{"formula": "splitting of chemisorbed SiClCH3 into adsorbed SiCH3 and a chlorine adatom on Si-terminated Mo5Si3(110)", "xc": "harmonic transition-state theory on r2SCAN+rVV10//rev-vdW-DF2", "remark": "the same calculation in rev-vdW-DF2 missed its lab check on barriers", "log10(k_1/s⁻¹), forward step, T = 200 °C": 4.4, "log10(k_1/s⁻¹), forward step, T = 300 °C": 5.9, "log10(k_1/s⁻¹), forward step, T = 400 °C": 6.9, "common logarithm of the rate constant of the back reaction in s⁻¹ per site, at 300 °C and unit coverages": 2.0}
{"formula": "polar orthorhombic (Pca21) HfO2 with La on 6.25% of the cation sites and compensating vacancies on 1.56% of the O sites", "case": "clamped to the polar phase's (001) plane at +2% biaxial strain, in its own lowest orientation, one quasi-random Hf30La2O63 cell", "xc": "HSE06 on r2SCAN+rVV10 geometries", "remark": "not checked against measurements", "energy difference from the polar Pca2_1 film, E − E_film(Pca2_1) [meV per formula unit]": -11.4}
{"formula": "W", "sg": "Im-3m", "case": "(411) surface, unreconstructed, vicinal to (211)", "xc": "RPBE on rescaled PBEsol geometries", "remark": "not checked against measurements", "surface energy per unit area [J/m²]": 3.57, "experiment": "W (Im-3m): mean surface energy 2.8 J/m² (solid-vapor surface)"}
{"formula": "α-cristobalite SiO2(101) surface with 4.9 single silanol groups per nm²", "case": "O atom (in C7H17HfN2O2; bonded to C and Hf; one of 2 alike) of the adsorbed product of the step O-Hf(NEtMe)3* + HCOOH → O-Hf(NEtMe)2(O2CH)* + HNEtMe (earlier: Hf(NEtMe)4 binds at O-H and loses NEtMe as HNEtMe), coverage 0.61 per nm²", "xc": "r2SCAN ΔSCF on r2SCAN+rVV10 geometries", "remark": "not checked against measurements; the product may have lower forms", "O 1s BE shift, initial-state part (reference: O bonded to C in gas-phase HCOOH) [eV]": 1.16}
{"formula": "amorphous In-Zn oxide (In:Zn = 2:1)", "case": "In atom (neighbours O at 2.05, 2.12, 2.15 and 2.22 Å; H at 1.89 Å; nearest metal In at 3.13 Å; 1.89 Å from the defect) at an O vacancy holding one H (charge +1; as H on metal; the missing O was bonded to 3 In and 1 Zn; nearest metals In at 2.0 Å, Zn at 2.2 Å, In at 2.2 Å, In at 2.7 Å and Zn at 3.3 Å)", "xc": "HSE06 on r2SCAN geometries", "remark": "such values missed their lab check, which had only other elements; a learned potential made the glass; the sign means little, as η is near 1", "¹¹⁵In nuclear quadrupole coupling constant (C_Q) [MHz]": 159, "asymmetry parameter η of the electric field gradient tensor": 0.91}
{"formula": "amorphous HfO2 on amorphous SiO2", "case": "O atom (bonded to 1 Si at 1.59 Å and 1 Hf at 2.08 Å with an angle of 131°; 2.5 Å from the defect's centre; 0.5 Å into the amorphous SiO2 from the interface) at interstitial H (charge -1; 0.4 Å into the amorphous SiO2 from the interface) in a stack", "xc": "r2SCAN ΔSCF on HSE06 geometries", "remark": "atoms' shifts narrowly missed their lab check; one small model of the interface; includes a wider rearrangement of the stack; includes this model's interface dipole", "O 1s core-electron binding energy shift (ΔCEBE), zeroed at the interior average of the amorphous HfO2 film without the defect [eV]": 0.01}
{"formula": "non-crystalline InGaZnO4 formed by cooling at 3 kelvin per picosecond", "case": "O atom (neighbours Zn at 1.97 Å (which has 4 O), Zn at 2.13 Å (5 O), In at 2.18 Å (6 O), In at 2.21 Å (5 O)), defect-free, quenched sample 8, 1 eV broadening, energy scale calibrated to ZnO's measured peak", "xc": "LAK with a full core hole on r2SCAN geometries", "remark": "such values missed their lab check; a learned potential made the glass", "O K-edge absorption onset at a cross section of 0.25 Mb [eV]": 531.81, "absorption-weighted mean photon energy ⟨E⟩ at the O K edge from 528 to 548 eV [eV]": 538.29, "E_peak (O K-edge XAS, peak 1 of 3) [eV]": 533.1, "O K-edge XAS peak position (peak 2 of 3) [eV]": 539.8, "photon energy at the 3rd of 3 O K-edge absorption maxima [eV]": 545.1}
{"formula": "reaction Mo(CO)6* → Mo(CO)5* + CO* on Si-terminated tetragonal MoSi2(112) precovered with 4.8 H per nm²", "case": "1.65 nm² cell", "xc": "harmonic transition-state theory on optB88-vdW//rev-vdW-DF2", "remark": "the same calculation in rev-vdW-DF2 missed its lab check on clean surfaces' barriers; may be too fast, as any rise to the separated fragments isn't counted", "log10(k_1/s⁻¹), forward step, T = 200 °C": 3.6, "log10(k_1/s⁻¹), forward step, T = 300 °C": 4.8, "log10(k_1/s⁻¹), forward step, T = 400 °C": 5.7}
{"formula": "Ga-Zn-O in the amorphous phase (Ga:Zn at. ratio 2:1)", "case": "O atom (bonded to 2 Ga and 1 Zn at 1.83 to 1.96 Å), defect-free, quenched sample 5", "xc": "LAK on r2SCAN geometries", "remark": "such values missed their lab check; a learned potential made the glass", "C_Q (e²qQ/h) of ¹⁷O [MHz]": 4.84}
{"formula": "β-Si3N4(0001) surface with 6.0 NH2 groups and 6.0 NH groups per nm²", "case": "etch step (*N)2(*NH)SiBr + HF(g) → (*N)2(*NH)SiF + HBr(g) (HF replacing Br), 1.50 nm² cell", "xc": "HSE06-D3(BJ)//r2SCAN+rVV10", "remark": "r2SCAN+rVV10 missed its lab check on barriers", "E_a (from the adsorbed state) [eV]": 1.68}
{"formula": "Hf at the Σ7 (321)[-111] symmetric tilt grain boundary in bcc Mo", "case": "one solute atom per 0.93 nm²", "xc": "r²SCAN", "remark": "not checked against measurements", "free-surface segregation energy, ΔE_seg^FS, relative to substitutional solute in bulk Mo, for the lowest-energy site on either fracture surface (negative = segregation favored) [eV]": -0.59}
{"formula": "oxidative addition reaction Rh(acac)(g) + HF(g) → RhH(acac)F(g)", "case": "acac: acetylacetonate", "xc": "ωB97X-D3(BJ)", "reacting F-H bond distance in reactant 2 [angstrom]": 0.93, "second-reactant Mayer bond order for the F–H bond that undergoes reaction": 0.97, "Hirshfeld charge at the F center of the second reactant [e]": -0.22}
{"formula": "bare α-Al2O3 (0001) substrate", "case": "surface Al atom (bonded to 3 O, and to Cl of the adsorbate; 0.5 Å above the adsorbate-free surface's top heavy atom) beside the adsorbed product of the step BCl3 → BCl2* + Cl*, coverage 0.73 per nm²", "xc": "r2SCAN on r2SCAN+rVV10 geometries", "remark": "the product may have lower forms", "ground-state Bader charge of Al [e]": 2.47, "Bader atomic charge q(Al) in the core-hole final state, hole charge counted [e]": 2.89}
{"formula": "missing oxygen atom with 2 added hydrogen atoms near the Si(001)/HfSiO4 interface", "case": "0.4 Å into the amorphous HfSiO4 from interface 1, the upper (001) face of Si against HfSiO4", "xc": "HSE06", "remark": "one site in one model; the passivant doesn't stay bonded at the defect; not checked against measurements", "passivation energy relative to H2 molecules (negative if exothermic) with the Fermi level at Si midgap [eV]": 0.11}
{"formula": "beta-Ga2O3", "sg": "C2/m", "case": "Zn on Ga's site next to a vacancy of O, charge 0, spin 1/2, on the O site with 3 Ga at a mean 1.91 Å and the Ga site with 6 O at a mean 2.00 Å, about C1 symmetry", "xc": "PBEsol on HSE06 geometries", "remark": "this charge is never the stable one", "total spin population on the Ga atoms [electrons]": 0.55, "total spin population on the O atoms [electrons]": 0.40, "total spin population on the Zn atoms [electrons]": 0.06}
{"formula": "a shorted capacitor of wurtzite GaN (0001) between SrO-ended SrNbO3(001) electrodes", "case": "8 cation planes thick, cubic perovskite SrNbO3 strained to fit the film, abrupt single-domain model", "xc": "r2SCAN+rVV10", "remark": "not checked against measurements; an electrode reconstructed", "perpendicular strain ε_⊥ at the centre of the film, measured from bulk with the same in-plane lattice [%]": -0.4}
{"formula": "single lead adatom on a bare RuAl(110) surface", "xc": "r2SCAN+rVV10", "remark": "this method missed its lab check on metal adatoms; the program warned about an electronic state; the slab's magnetism may be an artefact", "E_ads (vs. isolated atom, negative = bound) [eV]": -4.184}
{"formula": "reaction Co(iPr-amd)2* → Co(CH3CH(CH3)NC(CH2)NCH(CH3)CH3)(iPr-amd)* + H* on Si-terminated CoSi2(111) precovered with 0.7 iPr-amd per nm²", "case": "1.49 nm² cell, iPr-amd: N,N'-diisopropylacetamidinate", "xc": "harmonic transition-state theory on optB88-vdW//rev-vdW-DF2", "remark": "the same calculation in rev-vdW-DF2 missed its lab check on clean surfaces' barriers; the barrier may be far too high, as the path may not begin at the reactant's lowest pose; may be too fast, as any rise to the separated fragments isn't counted", "log10(k_1/s⁻¹), forward step, T = 200 °C": 2.4, "log10(k_1/s⁻¹), forward step, T = 300 °C": 5.1, "log10(k_1/s⁻¹), forward step, T = 400 °C": 7.0, "log10 γ (reaction probability per gas-phase collision with the surface, no blocking by the layer, 300 °C)": -2.7}
{"formula": "amorphous oxide with a metal composition of In:Ga:Zn = 2:1:3", "case": "Ga atom (with a share of the trapped electrons; neighbours O at 1.87, 1.88 and 1.91 Å; nearest metal In at 2.58 Å; 2.49 Å from the defect) at interstitial H (charge -1; as a hydroxyl; nearest metals Zn at 2.4 Å, Ga at 2.5 Å, Ga at 2.5 Å, Ga at 2.6 Å and Zn at 3.3 Å)", "xc": "HSE06 on r2SCAN geometries", "remark": "such values missed their lab check; a learned potential made the glass; metals trap two of the electrons, and in HSE06 such forms are almost never as stable as charge +1; includes a lasting rearrangement of the glass; the sign means little, as η is near 1", "⁷¹Ga quadrupole coupling C_Q (eQV_zz/h) [MHz]": -15.2, "asymmetry parameter η of the electric field gradient tensor": 0.96}
{"formula": "interstitial Ir in a-SiCN:H with 21 at.% H", "case": "Fermi level at mid-gap", "xc": "r2SCAN+rVV10 on r2SCAN geometries", "remark": "not checked against measurements; the glass is a bond-switching model; the guest binds to a flaw of the glass in some cells", "energetically favoured charge state [e]": 1}
{"formula": "the gas-phase dissociative ionization e⁻ + NbCl5(NH3) → NbCl4(NH3) + Cl⁺ + 2 e⁻", "xc": "CCSD(T)//ωB97X-D3(BJ)", "remark": "not checked against measurements", "minimum energy thermochemically required for the reaction at 0 K [eV]": 15.88}
{"formula": "zircon (ZrSiO4)", "case": "Sc(Si) defect, with the pure elements as reservoirs", "xc": "HSE06", "remark": "a hybrid suits this metal reservoir poorly; not checked against measurements", "E_form (E_F at midgap) [eV]": 1.00, "most stable charge state with the Fermi level at midgap [e]": -1, "defect formation energy of the -1 charge state for E_F at the valence band edge [eV]": 4.23}
{"formula": "reaction Al(N(CH3)2)3* → Al(N(CH3)2)2* + N(CH3)2* on Al-terminated θ-CuAl2(001) precovered with 6.6 I per nm²", "case": "1.83 nm² cell", "xc": "r2SCAN+rVV10//rev-vdW-DF2", "remark": "the same calculation in rev-vdW-DF2 missed its lab check on clean surfaces' barriers; the surface itself rearranges; only an estimate, as no saddle converged; further bonds break past the saddle", "activation energy (E_a) relative to the adsorbed reactant state [eV]": 4.61, "apparent activation energy relative to the gas-phase reactant [eV]": 3.80}
{"formula": "CH3OH* → CH2OH* + H* on Ru(0001) with 3.1 nm⁻² of preadsorbed N,N'-dimethylacetamidinate", "case": "1.59 nm² cell, Me-amd: N,N'-dimethylacetamidinate", "xc": "harmonic transition-state theory on r2SCAN+rVV10//rev-vdW-DF2", "remark": "the same calculation in rev-vdW-DF2 missed its lab check on clean surfaces' barriers", "log10(k_1/s⁻¹), forward step, T = 200 °C": 5.2, "log10(k_1/s⁻¹), forward step, T = 300 °C": 6.1, "log10(k_1/s⁻¹), forward step, T = 400 °C": 6.7, "common logarithm of the rate constant of the back reaction in s⁻¹ per site, at 300 °C and unit coverages": 3.2, "log10 γ (reaction probability per gas-phase collision with the surface, no blocking by the layer, 300 °C)": -6.4}